Calculated properties

The band of the O-H stretch of OH bonded to Hf and Si (one mode per cell) at the reacting site after the step O-HfCl3* + O → O-HfOCl2* + Cl (earlier: HfCl4 binds at O-H and loses Cl as HCl) on α-cristobalite SiO2(101) with 4.9 single silanols per nm² (1.6 nm² cell) was studied in rev-vdW-DF2 (remark: such values missed their lab check in r2SCAN+rVV10; the product may have lower forms), where its vibrational frequency in the harmonic approximation equals 3570 cm⁻¹.
A Be interstitial complexed with a Fe-for-Ga substitution (Be<sub>i</sub>–Fe<sub>Ga</sub>) in wurtzite GaN (P6<sub>3</sub>mc, no. 186) (charge +1, Cs symmetry, local vibrational mode: the 6th highest of 7, mostly of atoms other than the defect's Be, in a phonon gap) was studied in r2SCAN (remark: its lab check passed, but had no case like this), where its vibrational frequency in the harmonic approximation equals 460 cm⁻¹.
A H interstitial complexed with a Cu-for-Ga substitution (H<sub>i</sub>–Cu<sub>Ga</sub>) in zinc-blende GaAs (charge -1, C3v symmetry, local vibrational mode: the 2nd highest of 2, a bend or wag of H across its bonds to As and Cu, 2-fold degenerate) was studied in r2SCAN (remark: less sure, as it changed much with one k-point), where its vibrational frequency in the harmonic approximation equals 400 cm⁻¹.
Within r2SCAN+rVV10, the band of the rock of CH3 bonded to two Ru (the higher in wavenumber of 2 such; one mode per cell) at the reacting site after the step AlMe3 → AlMe2* + Me* on Ru(0001) (clean) (cell area 1.0 nm²) (remark: such values missed their lab check in r2SCAN+rVV10; the product may have lower forms) is found to have a vibrational frequency in the harmonic approximation of 792 cm⁻¹ and a harmonic freq. (deuterated, H → D) of 583 cm⁻¹.
The band of the bend of SiH bonded to two Cl and N (mixed with the symmetric Si-N stretch of NH bonded to two Si; skeletal bend at SiH bonded to two Cl and N; the lower in wavenumber of 2 such; one mode per cell) at the reacting site after the step N-H* + SiHCl3 → N-SiHCl2* + HCl on NH<sub>2</sub>/NH-terminated β-Si<sub>3</sub>N<sub>4</sub>(0001) (6.0 NH<sub>2</sub> nm⁻², 6.0 NH nm⁻²) (cell area 1.5 nm²) was studied in r2SCAN+rVV10 (remark: such values missed their lab check in r2SCAN+rVV10; the product may have lower forms), where its vibrational frequency in the harmonic approximation equals 797 cm⁻¹.
Within PBEsol, the band of the rock of CH3 bonded to two Mo and Pt (2 modes per cell) at the reacting site after the step Pt(MeCp)Me3 → Pt(MeCp)Me2* + Me* on Mo(110) (clean) (cell area 1.1 nm²) (remark: such values missed their lab check in r2SCAN+rVV10; other bonds also changed, which the equation doesn't show; the product may have lower forms) is found to have a harmonic vibrational frequency (intensity-weighted average) of 718 cm⁻¹.
Within r2SCAN+rVV10, a loss peak (mostly the symmetric Si-H stretch of SiH2 bonded to two Ge) in the infrared difference spectrum (after less before, reacting groups only, field normal to the surface, 20 cm-1 line width) of the step SiH2* → Si* + H2(g) (bridging the two atoms of one dimer (Ge and Ge)) on otherwise H-covered Si(001)-2×1, with its top layer of Ge (2.4 nm² cell) (remark: the product may have lower forms) is found to have a vibrational frequency in the harmonic approximation of 2197 cm⁻¹.
Within PBEsol, the band of the symmetric Hf-O stretch of OH bonded to two Hf (mixed with the Hf-O stretch of OH bonded to Hf; one mode per cell) on amorphous HfO2 with 6.7 OH per nm² (1.2 nm² cell) (remark: such values missed their lab check in r2SCAN+rVV10; one small patch, and a learned potential made the glass; less sure, as it couples to atoms that were held) is found to have a vibrational frequency in the harmonic approximation of 510 cm⁻¹.
The band of the Hf-O stretch of O bonded to Ge and Hf (mixed with the motion of the slab's own bonds; Ge-O stretch of O bonded to Ge and Hf; 2 modes per cell) at the reacting site after the step O-H* + Hf(NEtMe)4 → O-Hf(NEtMe)3* + HNEtMe on dimerized Ge(100)-(2×1) slab with one Ge–OH and one Ge–H bond per dimer (all Ge–OH on the same side of the row) (cell area 1.3 nm²) was studied in r2SCAN+rVV10 (remark: the product may have lower forms), where its harmonic vibrational frequency (intensity-weighted average) equals 323 cm⁻¹ and its harmonic freq. (deuterated, H → D) equals 306 cm⁻¹.
C on O's site next to Si on Al's site in α-Al2O3 (R-3c) (charge +2, C1 symmetry, local vibrational mode: the only one, shared by the defect's C and Si) was studied in PBEsol at r2SCAN's lattice (remark: its lab check passed, but had no case like this), where its ω<sub>harm</sub> (80-site cell, 1 k-point) equals 938 cm⁻¹.